Computed values

formula, case, functional, remark, O K-edge XANES onset energy at σ = 0.25 Mb [eV], centroid energy of the O K-edge absorption spectrum between 528 and 548 eV [eV], O K-edge absorption peak energy (single peak) [eV]
a-InGaZnO4 cooled at a rate of 270 × 10¹² K/s, "mean spectrum of 8 random O atoms, defect-free, quenched sample 7, 1 eV broadening, energy scale calibrated to ZnO's measured peak", LAK with a full core hole on r2SCAN geometries, such values missed their lab check; a learned potential made the glass, 532.03, 538.63, 534.8